Computed values

Calculations on Al4Ni2ScCa (Amm2) with PET-OMat-S (machine-learned potential) yield a heat of formation of -0.5 eV atom⁻¹.
With GGA-PBEsol, we obtain for Co-site Ni (NiCo) in GaCo2Sc3 (P4/mmm) (sublattice concentration 1/8) a substitutional energy of -0.3 eV.
Calculations on AuV (P21/m) with PBEsol+DMFT yield a largest screened d-shell local moment in the paramagnetic phase of 0.361 μ_B, a largest instantaneous d-shell magnetic moment of 1.958 μ_B and a quasiparticle mass renormalisation of 1.330.
With LDA, we obtain for WPd3 (I4/mmm) a mean density of states in a window of roughly ±0.4 eV centred on E_F of 0.627 states/eV per atom.